At the r2SCAN level, Tl7Fe2O2Cl8 in P4/mmm shows a total magnetic moment per atom of 0.00 Bohr magnetons per atom.
According to PBE, TlAg3Te2 in Pmmn, #59 has a total magnetic moment per atom of 0.00 Bohr magnetons per atom.
According to r2SCAN+U, LiMnBO3 in P-6 has a total magnetic moment per atom of 0.00 Bohr magnetons per atom.
At the r2SCAN level, KCuGaF6 in P4mm, #99 shows a total magnetic moment per atom of 0.00 Bohr magnetons per atom.